Calculated properties

With r2SCAN meta-GGA, we obtain for the (100) surface plane of monoclinic VMo4 (C2/m) (18.9 Å film) a mean nearest-neighbour (NN) spacing of 2.596 Å, a height difference between the highest and lowest nuclei in the film of 17.34 Å and a smallest interatomic separation of 2.425 Å.
With r2SCAN meta-GGA, we obtain for the (110) surface plane of cubic ScZrRuCo (F-43m) (11.2 Å film) a mean nearest-neighbour (NN) spacing of 2.673 Å, a height difference between the highest and lowest nuclei in the film of 9.234 Å and a smallest interatomic separation of 2.548 Å.
Calculations on a slab cut parallel to the (010) plane of CaMgO2 (calcium magnesium oxide) (about 9 Å thick, with Cd for the outermost Mg) with DFT (PBEsol) yield a mean nearest-neighbour (NN) spacing of 2.212 Å, an out-of-plane distance between the outermost atoms of 7.060 Å and a nearest-neighbour distance from a substitution site to the rest of the slab of 2.228 Å.
With r2SCAN meta-GGA, we obtain for the (11-20) surface plane of hexagonal LuPtP (P-6m2) (4.1 Å film) a mean nearest-neighbour (NN) spacing of 2.507 Å, a height difference between the highest and lowest nuclei in the film of 2.131 Å and a smallest interatomic separation of 2.366 Å.
With r2SCAN meta-GGA, we obtain for the (010) surface plane of orthorhombic TaW2Mo (Imm2) (11.2 Å film) a mean nearest-neighbour (NN) spacing of 2.719 Å, a height difference between the highest and lowest nuclei in the film of 9.073 Å and a smallest interatomic separation of 2.686 Å.
Calculations on the (100) surface of α-V2O5 (Pmmn) (3.5 Å film) with r2SCAN meta-GGA yield a mean nearest-neighbour (NN) spacing of 1.666 Å, a height difference between the highest and lowest nuclei in the film of 2.437 Å and a smallest interatomic separation of 1.577 Å.
With HSE06 hybrid DFT, we obtain for the (101) surface plane of tetragonal La2Pd2O5 (P4_2/m) (8.5 Å film) a mean nearest-neighbour (NN) spacing of 2.084 Å, a height difference between the highest and lowest nuclei in the film of 7.646 Å and a smallest interatomic separation of 1.935 Å.
With DFT (PBEsol), we obtain for a slab cut parallel to the (110) plane of CaLa (about 10 Å thick ({100} on the underlying cubic axes), with Li for the outermost Ca) a mean nearest-neighbour (NN) spacing of 3.486 Å, an out-of-plane distance between the outermost atoms of 7.376 Å and a nearest-neighbour distance from a substitution site to the rest of the slab of 3.502 Å.
With r2SCAN meta-GGA, we obtain for the (11-20) surface plane of trigonal TaNb2VC2 (P3m1) (7.7 Å film) a mean nearest-neighbour (NN) spacing of 2.069 Å, a height difference between the highest and lowest nuclei in the film of 6.096 Å and a smallest interatomic separation of 1.956 Å.
Calculations on the (11-20) surface of MgPbSnSe3 (P3m1) (6.2 Å film) with HSE06 hybrid DFT yield a mean nearest-neighbour (NN) spacing of 2.645 Å, a height difference between the highest and lowest nuclei in the film of 4.411 Å and a smallest interatomic separation of 2.483 Å.
With r2SCAN meta-GGA, we obtain for the (11-20) surface plane of trigonal BaMnPtO6 (P312) (10.2 Å film) a mean nearest-neighbour (NN) spacing of 1.907 Å, a height difference between the highest and lowest nuclei in the film of 10.04 Å and a smallest interatomic separation of 1.596 Å.
Calculations on the (110) surface plane of monoclinic Al2O3 (alumina) (C2/c) (9.3 Å film) with HSE06 hybrid DFT yield a mean nearest-neighbour (NN) spacing of 1.759 Å, a height difference between the highest and lowest nuclei in the film of 8.303 Å and a smallest interatomic separation of 1.696 Å.
With DFT (PBEsol), we obtain for the (001) surface plane of orthorhombic yttrium orthoferrite (7.7 Å film) a mean nearest-neighbour (NN) spacing of 1.967 Å, a height difference between the highest and lowest nuclei in the film of 7.042 Å and a smallest interatomic separation of 1.864 Å.
With r2SCAN meta-GGA, we obtain for the (100) surface plane of orthorhombic NbWMo4 (Cmm2) (7.9 Å film) a mean nearest-neighbour (NN) spacing of 2.539 Å, a height difference between the highest and lowest nuclei in the film of 6.347 Å and a smallest interatomic separation of 2.418 Å.
Calculations on a nanosheet of monoclinic HfPt2S2Se4 (C2/m) (2 layers) with HSE06+D3 yield a mean nearest-neighbour (NN) spacing of 2.468 Å, an out-of-plane distance between the outermost atoms of 9.233 Å and an average interlayer spacing of 5.963 Å.
Calculations on the (100) surface plane of tetragonal YRhAu2 (I4/mmm) (6.0 Å film) with r2SCAN meta-GGA yield a mean nearest-neighbour (NN) spacing of 2.829 Å, a height difference between the highest and lowest nuclei in the film of 4.057 Å and a smallest interatomic separation of 2.798 Å.
Calculations on a slab cut parallel to the (101) plane of Mn3N2 (manganese(II) nitride) (about 11 Å thick, with Cd for the outermost Mn) with DFT (PBEsol) yield a mean nearest-neighbour (NN) spacing of 1.945 Å, an out-of-plane distance between the outermost atoms of 12.25 Å and a nearest-neighbour distance from a substitution site to the rest of the slab of 2.786 Å.
Calculations on the (110) surface plane of monoclinic Ca3Ir2B (C2/c) (12.2 Å film) with r2SCAN meta-GGA yield a mean nearest-neighbour (NN) spacing of 2.334 Å, a height difference between the highest and lowest nuclei in the film of 10.96 Å and a smallest interatomic separation of 1.895 Å.
Calculations on a (10-10) film of Sc3IrGa2Al3 (about 12 Å thick (on the ordered crystal's own axes), with Sn for the outermost Ga) with DFT (PBEsol) yield a mean nearest-neighbour (NN) spacing of 2.640 Å, an out-of-plane distance between the outermost atoms of 10.30 Å and a nearest-neighbour distance from a substitution site to the rest of the slab of 2.719 Å.
Calculations on the (110) surface plane of tetragonal VCr2Mn3 (P4/mmm) (9.9 Å film) with r2SCAN meta-GGA yield a mean nearest-neighbour (NN) spacing of 2.358 Å, a height difference between the highest and lowest nuclei in the film of 8.213 Å and a smallest interatomic separation of 2.245 Å.
With r2SCAN meta-GGA, we obtain for the (110) surface of SrV3O8 (C2/m) (4.7 Å film) a mean nearest-neighbour (NN) spacing of 1.782 Å, a height difference between the highest and lowest nuclei in the film of 3.052 Å and a smallest interatomic separation of 1.634 Å.
Calculations on a nanosheet of orthorhombic InSb3S6 (Cmc2_1) (1 layer) with HSE06+D3 yield a mean nearest-neighbour (NN) spacing of 2.445 Å, an out-of-plane distance between the outermost atoms of 6.130 Å, a unit-cell edge length a of 6.662 Å and a b-axis lattice constant of 11.31 Å.
With r2SCAN meta-GGA, we obtain for the (11-20) surface of Co6PdNi (P3m1) (6.3 Å film) a mean nearest-neighbour (NN) spacing of 2.395 Å, a height difference between the highest and lowest nuclei in the film of 5.727 Å and a smallest interatomic separation of 2.344 Å.
Calculations on the (101) surface plane of tetragonal BaFe2Si2 (I4/mmm) (3.8 Å film) with r2SCAN meta-GGA yield a mean nearest-neighbour (NN) spacing of 2.466 Å, a height difference between the highest and lowest nuclei in the film of 3.049 Å and a smallest interatomic separation of 2.270 Å.